Q: What does r2SCAN meta-GGA give for monoclinic Sr2In2O2Te3 [C2/m]?
A: The hole mass (harmonic mean over directions) is 0.340 m_e.

Task: estimate the r2SCAN meta-GGA result for Mg4ZnS2SeTe2 [Cm] (remark: doubtful).
Answer: hole mass (harmonic mean over directions) 0.667 m_e

Q: What does r2SCAN meta-GGA give for trigonal SnSi5C6 [P3m1]?
A: The hole mass (harmonic mean over directions) is 0.607 m_e, the shear modulus (Hill average) is 169.4 GPa, the Young's modulus (Hill average) is 398.8 GPa, the elastic constant C11 is 451.5 GPa and the elastic constant C12 is 101.0 GPa.

Q: What does rVV10 give for cubic MgTiAuLi [F-43m]?
A: The hole mass (harmonic mean over directions) is 1.566 m_e, the shear modulus (Hill average) is 48.02 GPa, the Young's modulus (Hill average) is 121.0 GPa, the elastic constant C11 is 118.0 GPa and the elastic constant C12 is 66.92 GPa.